Computed values

OFR2 predicts that TaNbPt14 (P4/mmm) has a DOS near EF (about ±0.4 eV) of 0.881 states/eV per atom.
r2SCAN predicts that the (100) facet of GdScGe (I4/mmm, No. 139) (thickness t = 8.4 Å) (remark: doubtful: it includes the strain energy of another functional's geometry) has a surface energy γ of 1.3 J m-2.
LDA predicts that a neutral Cu vacancy in PtCuAl6 (Pmmm, No. 47) (pure-element reservoirs, 32-atom supercell) (remark: doubtful: it includes the strain energy of another functional's geometry) has a formation enthalpy of 0.8 eV.
HLE17 predicts that a neutral Hf-on-As antisite in Hf6CuAs2 (P31m, No. 157) (27-atom host supercell) has a DOS near EF (about ±0.4 eV) of 0.868 states/eV per atom.
r2SCAN gives the (10-10) surface of Mn2ZnC (P63/mmc) (12.2 Å film) a work function φ of 3.9 eV.
HSE06 predicts that a neutral O vacancy (2-fold site) in BaCa2As2O8 (R-3, No. 148) (26-atom host supercell) has a calculated largest energy gap near the Fermi level of 4.308 eV and a calculated HOMO-LUMO energy gap ΔEHL of 4.308 eV.
BEEF-vdW predicts that Co replacing Cu in AuCu3 (P63/mmc, No. 194) (1 in every 18 substituted) has a spin polarisation near the Fermi level of -24.36 % and a maximum atom-resolved spin moment of 1.452 μB.
HSE06 predicts that a (110) film of MgCu5 (≈10-Å-thick layer, film plane {311} in the underlying cubic frame, outermost Cu exchanged for Ag) has a work function φ of 4.2 eV.
MACE-MPA-0 (machine-learned potential) gives Ni2As (Fm-3m, No. 225) a polycrystalline P-wave velocity of 5.079 km/s, a transverse sound velocity vt of the polycrystalline aggregate of 2.126 km/s and an elastic-constant Debye temperature TD of 298.8 K.
PBEsol predicts that a neutral Al interstitial in In3AlP2As2 (P3m1) (32-atom cell, from the pure elements) has a formation enthalpy of 1.8 eV.
r2SCAN gives Mn replacing Ga (site 3 of 4) in ordered In0.2Ga0.8N (Cm, No. 8) (1 in every 12 substituted) (remark: doubtful) a calculated HOMO-LUMO energy gap ΔEHL of 0.332 eV.
HSEsol predicts that Ta replacing W in RbInW2O8 (P-3m1, No. 164) (1 in every 6 substituted) has a calculated largest energy gap near the Fermi level of 4.765 eV, a calculated HOMO-LUMO energy gap ΔEHL of 1.480 eV, a net spin magnetization integrated over the cell of 1 μB and a maximum atom-resolved spin moment of 0.661 μB.
HISS predicts that a (001) film of HfZr2Rh3 (~15 Å thick, indexed on the ordered crystal's axes, outermost Rh replaced by Ni) has a DOS near EF (about ±0.2 eV) of 0.373 states/eV per atom.
PBEsol gives the (100) surface of TaIr2Cu (I4/mmm) (7.9 Å film) a surface energy γ of 3.1 J m-2.
PBEsol predicts that the (001) facet of Sr2LaF8 (Immm, No. 71) (thickness t = 6.1 Å) has a work function φ of 6.2 eV.
r2SCAN predicts that Si6Ge5C (P31m, No. 157) has a transverse sound velocity vt of the polycrystalline aggregate of 4.316 km/s and an elastic-constant Debye temperature TD of 531.8 K.
r2SCAN gives SrPdAuAsSb (P4/nmm) a DOS near EF (about ±0.4 eV) of 0.396 states/eV per atom.
LDA gives Tl4CdHgSe4 (P2/m, No. 10) an enthalpy of formation of -0.3 eV per atom.
HSE06 gives a neutral Al vacancy (site 3 of 6) in GaAl6P6As (R3m, No. 160) (pure-element reservoirs, 42-atom supercell) (remark: doubtful: it includes the strain energy of another functional's geometry) a formation enthalpy of 5.7 eV.
r2SCAN+rVV10 gives the (100) surface of CuTa2O6 (P-1) (10.9 Å film) (remark: not the ground state) a maximum atom-resolved spin moment of 0.702 μB.
HSE06 predicts that Al2SiSe (I-42d) has a calculated largest energy gap near the Fermi level of 1.779 eV and a calculated HOMO-LUMO energy gap ΔEHL of 1.779 eV.
SOGGA predicts that the (110) facet of cobalt monoboride (I41/amd, No. 141) (thickness t = 4.1 Å) (remark: doubtful: it includes the strain energy of another functional's geometry) has a surface energy γ of 2.7 J m-2.
optB88-vdW gives P substituting for Se (site 2 of 2) in Zr3S3Se2Te (P3m1) (12.5% P) a DOS near EF (about ±0.4 eV) of 0.163 states/eV per atom.
PET-OMat-S (machine-learned potential) predicts that Al replacing Zn in NbPd5Zn (P4/mmm, No. 123) (1 in every 4 substituted) has a substitution energy E_sub of -1.2 eV.